{"compound": "a-La0.56Sr0.19Zr0.17Ti0.08O1.53", "method": "r2SCAN+rVV10", "remark": "a learned potential made the glass", "density [g cm⁻³]": 5.644, "elastic modulus [GPa]": 80.1, "mean cationic coordination number ⟨CN⟩": 6.32, "average distance between bonded atoms [Å]": 2.389, "formation energy [eV/atom]": -3.57}
{"compound": "a-In0.8Si0.2O1.6", "method": "r2SCAN+rVV10", "remark": "a learned potential made the glass", "density [g cm⁻³]": 5.973, "elastic modulus [GPa]": 93.5, "mean cationic coordination number ⟨CN⟩": 5.28, "average distance between bonded atoms [Å]": 2.072, "formation energy [eV/atom]": -2.04}
{"compound": "a-Ge0.5Te0.36In0.14", "method": "r2SCAN+rVV10", "remark": "a learned potential made the glass", "density [g cm⁻³]": 5.610, "elastic modulus [GPa]": 40.3, "mean coordination number": 3.45, "average distance between bonded atoms [Å]": 2.679, "formation energy [eV/atom]": 0.000212}
{"compound": "amorphous indium gallium oxide (Ga/(In+Ga) = 0.05)", "method": "r2SCAN+rVV10", "remark": "a learned potential made the glass", "density [g cm⁻³]": 6.728, "elastic modulus [GPa]": 103, "mean cationic coordination number ⟨CN⟩": 5.50, "average distance between bonded atoms [Å]": 2.147, "formation energy [eV/atom]": -1.78}
{"compound": "a-Hf0.6Al0.4O1.8", "method": "r2SCAN+rVV10", "remark": "a learned potential made the glass", "density [g cm⁻³]": 7.509, "elastic modulus [GPa]": 156, "mean cationic coordination number ⟨CN⟩": 5.78, "average distance between bonded atoms [Å]": 2.015, "formation energy [eV/atom]": -3.53}
{"compound": "amorphous Ge34Ga20Te30Se16", "method": "r2SCAN+rVV10", "remark": "a learned potential made the glass", "density [g cm⁻³]": 5.240, "elastic modulus [GPa]": 37.4, "mean coordination number": 3.28, "average distance between bonded atoms [Å]": 2.594, "formation energy [eV/atom]": -0.141}
{"compound": "amorphous Si72Na12Mg8P8 oxide", "method": "r2SCAN+rVV10", "remark": "a learned potential made the glass", "density [g cm⁻³]": 2.325, "elastic modulus [GPa]": 55.3, "mean cationic coordination number ⟨CN⟩": 4.16, "average distance between bonded atoms [Å]": 1.775, "formation energy [eV/atom]": -2.86}
{"compound": "Co0.66B0.24Si0.1 metallic glass", "method": "r2SCAN meta-GGA", "remark": "a learned potential made the glass", "density [g cm⁻³]": 7.733, "mean coordination number": 11.8, "average distance between bonded atoms [Å]": 2.371, "formation energy [eV/atom]": -0.0734}
{"compound": "amorphous As27Si11Te39.1Se22.9", "method": "a learned potential", "density [g cm⁻³]": 4.560, "number density of atoms [atoms/nm³]": 30.08, "mean coordination number": 2.537}
{"compound": "amorphous Sb20Sn10Se70", "method": "r2SCAN+rVV10", "remark": "a learned potential made the glass", "density [g cm⁻³]": 5.005, "elastic modulus [GPa]": 18.7, "average distance between bonded atoms [Å]": 2.596, "formation energy [eV/atom]": -0.155}
{"compound": "a-Hf0.58Al0.42O1.79", "method": "r2SCAN+rVV10", "remark": "a learned potential made the glass", "density [g cm⁻³]": 7.508, "elastic modulus [GPa]": 156, "mean cationic coordination number ⟨CN⟩": 5.83, "average distance between bonded atoms [Å]": 2.012, "formation energy [eV/atom]": -3.53}
{"compound": "a-Ta0.61Nb0.33W0.06O2.53", "method": "r2SCAN+rVV10", "remark": "a learned potential made the glass", "density [g cm⁻³]": 6.133, "elastic modulus [GPa]": 76.8, "mean cationic coordination number ⟨CN⟩": 5.61, "average distance between bonded atoms [Å]": 1.953, "formation energy [eV/atom]": -2.90}
{"compound": "a-Ta0.89Hf0.11O2.45", "method": "r2SCAN+rVV10", "remark": "a learned potential made the glass", "density [g cm⁻³]": 7.620, "elastic modulus [GPa]": 88.8, "mean cationic coordination number ⟨CN⟩": 5.61, "average distance between bonded atoms [Å]": 1.972, "formation energy [eV/atom]": -3.08}
{"compound": "amorphous In47Zn31Sn22 oxide", "method": "r2SCAN+rVV10", "remark": "a learned potential made the glass", "density [g cm⁻³]": 6.513, "elastic modulus [GPa]": 103, "mean cationic coordination number ⟨CN⟩": 5.25, "average distance between bonded atoms [Å]": 2.093, "formation energy [eV/atom]": -1.71}
{"compound": "a-Sn0.4In0.3Al0.15Mg0.15O1.63", "method": "r2SCAN+rVV10", "remark": "a learned potential made the glass", "density [g cm⁻³]": 5.855, "elastic modulus [GPa]": 122, "mean cationic coordination number ⟨CN⟩": 5.52, "average distance between bonded atoms [Å]": 2.061, "formation energy [eV/atom]": -2.10}
{"compound": "amorphous Si54B36Zn10 oxide", "method": "r2SCAN+rVV10", "remark": "a learned potential made the glass", "density [g cm⁻³]": 2.351, "elastic modulus [GPa]": 51.6, "mean cationic coordination number ⟨CN⟩": 3.66, "average distance between bonded atoms [Å]": 1.584, "formation energy [eV/atom]": -2.71}
{"compound": "amorphous La95Hf5 oxide", "method": "r2SCAN+rVV10", "remark": "a learned potential made the glass", "density [g cm⁻³]": 6.369, "elastic modulus [GPa]": 74.4, "mean cationic coordination number ⟨CN⟩": 6.33, "average distance between bonded atoms [Å]": 2.436, "formation energy [eV/atom]": -3.65}
{"compound": "amorphous Ba40Al35Si25 oxide", "method": "r2SCAN+rVV10", "remark": "a learned potential made the glass", "density [g cm⁻³]": 3.972, "elastic modulus [GPa]": 56.2, "mean cationic coordination number ⟨CN⟩": 5.30, "average distance between bonded atoms [Å]": 2.302, "formation energy [eV/atom]": -3.21}
{"compound": "amorphous aluminum boron oxynitride (B/(Al+B) = 0.35, N/(N+O) = 0.42)", "method": "r2SCAN+rVV10", "remark": "a learned potential made the glass", "density [g cm⁻³]": 2.798, "elastic modulus [GPa]": 158, "mean cationic coordination number ⟨CN⟩": 3.85, "average distance between bonded atoms [Å]": 1.730, "formation energy [eV/atom]": -2.17}
{"compound": "a-As0.37Se0.34Te0.29", "method": "r2SCAN+rVV10", "remark": "a learned potential made the glass", "density [g cm⁻³]": 4.904, "elastic modulus [GPa]": 17.1, "mean coordination number": 2.39, "average distance between bonded atoms [Å]": 2.534, "formation energy [eV/atom]": 0.0303}
{"compound": "a-Hf0.58La0.42O1.79", "method": "r2SCAN+rVV10", "remark": "a learned potential made the glass", "density [g cm⁻³]": 8.027, "elastic modulus [GPa]": 109, "mean cationic coordination number ⟨CN⟩": 6.63, "average distance between bonded atoms [Å]": 2.285, "formation energy [eV/atom]": -3.76}
{"compound": "a-Ge0.37Te0.3As0.28Sb0.05", "method": "r2SCAN+rVV10", "remark": "a learned potential made the glass", "density [g cm⁻³]": 5.331, "elastic modulus [GPa]": 31.6, "mean coordination number": 3.08, "average distance between bonded atoms [Å]": 2.592, "formation energy [eV/atom]": 0.0909}
{"compound": "a-Si0.78P0.16Al0.06O2.05", "method": "r2SCAN+rVV10", "remark": "a learned potential made the glass", "density [g cm⁻³]": 2.230, "elastic modulus [GPa]": 65.6, "mean cationic coordination number ⟨CN⟩": 4.04, "average distance between bonded atoms [Å]": 1.619, "formation energy [eV/atom]": -2.86}
{"compound": "a-Mg0.65Si0.35O1.35", "method": "a learned potential", "density [g cm⁻³]": 2.784, "number density of atoms [atoms/nm³]": 83.43, "mean cationic coordination number": 4.575}
{"compound": "a-Zn0.69Al0.19In0.12O1.16", "method": "r2SCAN+rVV10", "remark": "a learned potential made the glass", "density [g cm⁻³]": 5.208, "elastic modulus [GPa]": 101, "mean cationic coordination number ⟨CN⟩": 4.32, "average distance between bonded atoms [Å]": 1.972, "formation energy [eV/atom]": -1.94}
{"compound": "a-Si0.58La0.28Y0.14O1.79", "method": "a learned potential", "density [g cm⁻³]": 3.953, "number density of atoms [atoms/nm³]": 69.03, "mean cationic coordination number": 5.256}
{"compound": "amorphous Hf57Al24Mg19 oxide", "method": "r2SCAN+rVV10", "remark": "a learned potential made the glass", "density [g cm⁻³]": 7.274, "elastic modulus [GPa]": 159, "mean cationic coordination number ⟨CN⟩": 5.68, "average distance between bonded atoms [Å]": 2.034, "formation energy [eV/atom]": -3.50}
{"compound": "a-Y0.52Ti0.48O1.74", "method": "r2SCAN+rVV10", "remark": "a learned potential made the glass", "density [g cm⁻³]": 4.631, "elastic modulus [GPa]": 114, "mean cationic coordination number ⟨CN⟩": 6.15, "average distance between bonded atoms [Å]": 2.149, "formation energy [eV/atom]": -3.64}
{"compound": "a-Si0.82Ti0.18Ox", "method": "r2SCAN+rVV10", "remark": "a learned potential made the glass", "density [g cm⁻³]": 2.422, "elastic modulus [GPa]": 64.0, "mean cationic coordination number ⟨CN⟩": 4.07, "average distance between bonded atoms [Å]": 1.658, "formation energy [eV/atom]": -3.02}
{"compound": "amorphous Ge27Se55.5Te17.5", "method": "a learned potential", "density [g cm⁻³]": 4.272, "number density of atoms [atoms/nm³]": 29.99, "mean coordination number": 2.558}
{"compound": "a-Zr0.37Hf0.35La0.28O1.86", "method": "r2SCAN+rVV10", "remark": "a learned potential made the glass", "density [g cm⁻³]": 6.998, "elastic modulus [GPa]": 125, "mean cationic coordination number ⟨CN⟩": 6.55, "average distance between bonded atoms [Å]": 2.235, "formation energy [eV/atom]": -3.73}
{"compound": "a-Al0.42Si0.32La0.26O1.66", "method": "r2SCAN+rVV10", "remark": "a learned potential made the glass", "density [g cm⁻³]": 3.903, "elastic modulus [GPa]": 87.1, "mean cationic coordination number ⟨CN⟩": 5.00, "average distance between bonded atoms [Å]": 2.035, "formation energy [eV/atom]": -3.31}